Ba2SrIn2As4 (space group C2/m); PET-MAD-S 1.6 (machine-learned potential); G_VRH: 20.58 GPa; E_VRH: 52.33 GPa; polycrystalline Poisson's ratio ν (Hill average): 0.272; polycrystalline longitudinal sound velocity: 3.480 km s⁻¹; polycrystalline transverse sound velocity: 1.949 km s⁻¹; Debye temperature from elastic constants: 207.0 K
GaMg2Ge (space group R3m, No. 160); PET-OMat-S (machine-learned potential); G_VRH: 7.47 GPa; E_VRH: 21.16 GPa; C11: 63.93 GPa; C12: 36.44 GPa; C13: 34.09 GPa; C33: 48.61 GPa
ZrIr2In (space group P4/mmm, No. 123); MACE-MPA-0 (machine-learned potential); G_VRH: 77.97 GPa; E_VRH: 206.6 GPa; C11: 285.0 GPa; C12: 141.7 GPa; C13: 161.2 GPa; C33: 271.3 GPa
CaPN (space group P21/m); GGA-PBEsol; G_VRH: 43.47 GPa; E_VRH: 109.7 GPa; polycrystalline Poisson's ratio ν (Hill average): 0.262; polycrystalline longitudinal sound velocity: 6.819 km s⁻¹; polycrystalline transverse sound velocity: 3.875 km s⁻¹; Debye temperature from elastic constants: 506.2 K
Cd2ZnSeTe2 (space group C222); GGA-PBEsol; G_VRH: 21.27 GPa; E_VRH: 56.35 GPa; polycrystalline Poisson's ratio ν (Hill average): 0.325; polycrystalline longitudinal sound velocity: 3.559 km s⁻¹; polycrystalline transverse sound velocity: 1.813 km s⁻¹; Debye temperature from elastic constants: 202.3 K
Ga5P4As (space group R3m, No. 160); SevenNet-0 (machine-learned potential); G_VRH: 28.49 GPa; E_VRH: 75.22 GPa; C11: 108.7 GPa; C12: 50.42 GPa; C13: 47.61 GPa; C33: 118.2 GPa
Sc2In2GaN5 (space group C2/m); GGA-PBEsol; G_VRH: 117.2 GPa; E_VRH: 293.3 GPa; polycrystalline Poisson's ratio ν (Hill average): 0.252; polycrystalline longitudinal sound velocity: 7.266 km s⁻¹; polycrystalline transverse sound velocity: 4.186 km s⁻¹
BaPdZn2 (space group R-3m, No. 166); PET-OMAD-S (machine-learned potential); G_VRH: 17.44 GPa; E_VRH: 46.86 GPa; C11: 108.2 GPa; C12: 58.15 GPa; C13: 21.48 GPa; C33: 63.31 GPa
Be3CdSeTe3 (space group R3m, No. 160); SevenNet-l3i5 (machine-learned potential); G_VRH: 17.42 GPa; E_VRH: 46.13 GPa; C11: 61.96 GPa; C12: 27.46 GPa; C13: 31.54 GPa; C33: 97.50 GPa
Ba2CaAl2As4 (space group C2/m, No. 12); GGA-PBEsol; G_VRH: 27.41 GPa; E_VRH: 68.47 GPa; polycrystalline Poisson's ratio ν (Hill average): 0.249; polycrystalline longitudinal sound velocity: 4.169 km s⁻¹; polycrystalline transverse sound velocity: 2.410 km s⁻¹
Pb2TiSe2S2 (space group Fmm2, No. 42); PET-OMat-S (machine-learned potential); G_VRH: 10.44 GPa; E_VRH: 27.43 GPa; polycrystalline Poisson's ratio ν (Hill average): 0.314; polycrystalline longitudinal sound velocity: 2.725 km s⁻¹; polycrystalline transverse sound velocity: 1.421 km s⁻¹; Debye temperature from elastic constants: 150.0 K
Mg2BN2Cl (space group C2/c, No. 15); MACE-MPA-0 (machine-learned potential); G_VRH: 29.78 GPa; E_VRH: 77.84 GPa; polycrystalline Poisson's ratio ν (Hill average): 0.307; polycrystalline longitudinal sound velocity: 6.962 km s⁻¹; polycrystalline transverse sound velocity: 3.675 km s⁻¹; Debye temperature from elastic constants: 491.4 K
BaMgO2 (space group P4/mmm, No. 123); GGA-PBEsol; G_VRH: 49.30 GPa; E_VRH: 125.8 GPa; max. Γ phonon freq. (computed cell): 426.5 cm⁻¹; polycrystalline Poisson's ratio ν (Hill average): 0.276; polycrystalline longitudinal sound velocity: 5.699 km s⁻¹; polycrystalline transverse sound velocity: 3.170 km s⁻¹
Na2LaO6I (space group R-3, No. 148); MACE-MPA-0 (machine-learned potential); G_VRH: 46.20 GPa; E_VRH: 115.3 GPa; C11: 140.5 GPa; C12: 44.36 GPa; C13: 46.50 GPa; C33: 129.9 GPa
YScCu2O4 (space group P-3m1, No. 164); MACE-MPA-0+D3(BJ) (machine-learned potential); G_VRH: 32.41 GPa; E_VRH: 89.49 GPa; C11: 176.3 GPa; C12: 68.68 GPa; C13: 93.69 GPa; C33: 311.3 GPa
Sc2GaAl3P6 (space group P31m, No. 157); HSE; G_VRH: 27.13 GPa; E_VRH: 73.11 GPa; C11: 119.3 GPa; C12: 61.58 GPa; C13: 59.49 GPa; C33: 118.5 GPa
Hg4AsP7 (space group P1, No. 1); GGA-PBEsol; G_VRH: 30.50 GPa; E_VRH: 78.76 GPa; max. Γ phonon freq. (computed cell): 450.0 cm⁻¹; formation energy referenced to the Pna21 phases of HgP2 and HgAs2: 7.352 meV per atom; polycrystalline Poisson's ratio ν (Hill average): 0.291; polycrystalline longitudinal sound velocity: 3.969 km s⁻¹
MgCd2Pd3Zn2 (space group Immm); PET-MAD-S 1.6 (machine-learned potential); G_VRH: 35.37 GPa; E_VRH: 95.28 GPa; max. Γ phonon freq. (computed cell): 255.8 cm⁻¹; formation energy referenced to the Immm phases of Mg3Pd3Zn2 and Cd3Pd3Zn2: -1.643 meV per atom; polycrystalline Poisson's ratio ν (Hill average): 0.347; polycrystalline longitudinal sound velocity: 4.087 km s⁻¹
Cs4K2Rb2Se3S (space group Fmm2, No. 42); GGA-PBEsol; G_VRH: 5.48 GPa; E_VRH: 14.68 GPa; max. Γ phonon freq. (computed cell): 149.2 cm⁻¹; formation energy referenced to the P-4m2 phases of Cs2KRbS2 and Cs2KRbSe2: 1.562 meV per atom; polycrystalline Poisson's ratio ν (Hill average): 0.339; polycrystalline longitudinal sound velocity: 2.575 km s⁻¹
Cd2Si3GeO10 (space group P-1); MACE-MPA-0 (machine-learned potential); G_VRH: 78.81 GPa; E_VRH: 200.2 GPa; polycrystalline Poisson's ratio ν (Hill average): 0.270; polycrystalline longitudinal sound velocity: 6.941 km s⁻¹; polycrystalline transverse sound velocity: 3.893 km s⁻¹; Debye temperature from elastic constants: 583.4 K
BaMg2PtAu (space group I4mm); MACE-MPA-0 (machine-learned potential); G_VRH: 20.77 GPa; E_VRH: 54.30 GPa; C11: 70.78 GPa; C12: 33.79 GPa; C13: 37.62 GPa; C33: 63.52 GPa
Ni3CuAl2 (space group P3m1, No. 156); PET-OMat-S (machine-learned potential); G_VRH: 54.22 GPa; E_VRH: 144.2 GPa; C11: 199.5 GPa; C12: 106.8 GPa; C13: 99.34 GPa; C33: 263.6 GPa
Li5H4F (space group C2/m, No. 12); SevenNet-l3i5 (machine-learned potential); G_VRH: 39.10 GPa; E_VRH: 79.62 GPa; polycrystalline Poisson's ratio ν (Hill average): 0.018; polycrystalline longitudinal sound velocity: 8.186 km s⁻¹; polycrystalline transverse sound velocity: 5.735 km s⁻¹; Debye temperature from elastic constants: 924.5 K
CaGa2S2Te2 (space group C2, No. 5); PET-OMAD-S+D3(BJ) (machine-learned potential); G_VRH: 13.98 GPa; E_VRH: 36.53 GPa; polycrystalline Poisson's ratio ν (Hill average): 0.306; polycrystalline longitudinal sound velocity: 3.342 km s⁻¹; polycrystalline transverse sound velocity: 1.766 km s⁻¹; Debye temperature from elastic constants: 197.4 K